Simulation summary

| Compound | Space group | Theory | Formation energy per atom [eV atom⁻¹] |
|---|---|---|---|
| Be1 F4 In1 Tl1 | P2₁/m | r²SCAN | -2.60 |
| Mg2 Nb1 Pd8 | C2/m | r²SCAN | -0.47 |
| CsRbInCl3 | C2/m | r2SCAN+rVV10 | -1.81 |
| Al22 Mo5 | Fdd2 | r²SCAN | -0.28 |
| Rb2MoOCl5 | I4mm | r2SCAN+U+rVV10 | -1.78 |
| Ba1 Bi2 Ca2 O7 | I4/mmm | r²SCAN | -2.12 |
| Cu1 K5 S2 Te1 | P4/mmm | r2SCAN+rVV10 | -1.04 |
| Ag1 S2 V1 | C2/m | r²SCAN | -0.81 |
| Fe1 In2 La8 | C2/m | r²SCAN | -0.22 |
| ordered Ba₀.₅Ca₀.₅SeO₄ | R-3 | r²SCAN | -1.81 |
| Hf1 Ni1 Pt1 Rh1 | Pmmm | r²SCAN | -0.87 |
| Np3 Pa1 Rb4 S8 | R-3m | r2SCAN+rVV10 | -1.87 |
| Ag1 Cl6 Cr1 Mn1 | P-31c | r2SCAN+U | -1.31 |
| Au2 Pd6 V1 | P-62m | r²SCAN | -0.18 |
| Ba2 Cu1 F14 Mg1 Sb2 | P-1 | r²SCAN | -3.06 |
| Ca5 Pd4 Pt1 | P4/mmm | r²SCAN | -0.72 |